First-principles data

1. MoN [P6_3/mmc, #194]: PBEsol E_form -0.61 eV per atom [measured: MoN (phase not stated): formation enthalpy -70 kJ/mol]
2. CrVCN [P4/mmm, #123]: LAK (remark: doubtful: it includes the strain energy of another functional's geometry) E_form -0.43 eV per atom
3. SnO [P63mc]: LDA E_form -1.09 eV per atom [measured: SnO (P4/nmm): formation enthalpy -285.8 kJ/mol (298 K)]
4. antiferrodistortive EuTiO3: PBE+U E_form -3.54 eV per atom
5. Ba2GaTaO6 [P4/mmm, #123]: r2SCAN E_form -2.98 eV per atom
6. double perovskite MgBa2TeO6: MACE-MPA-0 (machine-learned potential) E_form -2.42 eV per atom
7. CdSn3O4 [Cm, #8]: LDA (remark: doubtful: it includes the strain energy of another functional's geometry) E_form -1.31 eV per atom
8. PbCaVO4 [I4mm, #107]: LDA E_form -2.53 eV per atom
9. Ti2N2O [Cmc2_1, #36]: WC (remark: doubtful: it includes the strain energy of another functional's geometry) E_form -1.84 eV per atom
10. Cs2Zn3N2Te [P6/mmm]: PBE E_form -0.13 eV per atom
11. CrTaSe4 [Cmmm, #65]: PET-OMat-S (machine-learned potential) E_form -0.50 eV per atom
12. LiCu [Pm-3m, #221]: PBEsol E_form 0.08 eV per atom